[RPBE//r2SCAN+rVV10] amorphous SiO₂ with a free OH density of 1.4 nm⁻², etch step (*O)3SiF + HF(g) + H2O(g) → (*O)2SiF2 + *OH + H2O(g) (HF breaking the Si-O back bond, with H2O as the proton's relay), at the Si that starts bonded to F at 1.58, O at 1.62, O at 1.64 and O at 1.66 Å, whose 1.66 Å bond breaks, 1.45 nm² cell (remark: r2SCAN+rVV10 missed its lab check on barriers; a lower adsorbed state, with the proton already passed, may exist; one patch of a glass that a learned potential made; one site of one small amorphous model; the surface is metastable, as it has a lower form): forward barrier from the adsorbed state = 0.57 eV
[rev-vdW-DF2 on r2SCAN+rVV10 geometries] a-SiN:H with 20 at.% H (Si₄₄N₆₂H₂₆ model), reaction Si-N + H2S → Si-SH + H-N of one molecule with one Si-N bond, at one 1.79 Å bond picked for a low transition state, for a low product and as typical, with the attacked Si bonded to 1 H and 3 N, and the leaving N to 1 H and 2 Si at angles of 109° and 136° to the bond (remark: barely checked against measurements; the glass is a bond-switching model; probably about 0.2 eV too low, to judge by coupled cluster on molecules): E_act with respect to the molecule's most favorable state next to the bond = 0.16 eV
[ωB97M-V//r2SCAN+rVV10 with a CCSD(T) cluster correction] Si(100) 2×1 with both atoms of every dimer bearing one Cl, etch step (*Si)2SiCl2 + Cl2(g) → (*Si)SiCl3 + *SiCl (Cl2 breaking the Si-Si back bond; once the site has reacted with 1 Cl2), 1.18 nm² cell (remark: r2SCAN+rVV10 missed its lab check on barriers; a lower path may exist; includes the strain of a crowded layer): activation energy Ea, referenced to the adsorbed state = 0.73 eV, energy of the TS referenced to the separated reactants = 0.52 eV, backward reaction barrier = 3.27 eV, effective barrier, defined as the largest rise from any state to a later state = 0.73 eV
[HSE06-D3(BJ)//r2SCAN+rVV10] Ge(100)-2×1 with the dangling bond of every dimer atom saturated by one H, etch step (*Ge)GeF3 + HF(g) → *GeH + GeF4(g) (HF breaking the last Ge-Ge back bond; once the site has reacted with 2 HF), 1.28 nm² cell (remark: r2SCAN+rVV10 missed its lab check on barriers; a lower path may exist): forward barrier from the adsorbed state = 2.25 eV, ΔE‡ measured from the separated reactants = 1.89 eV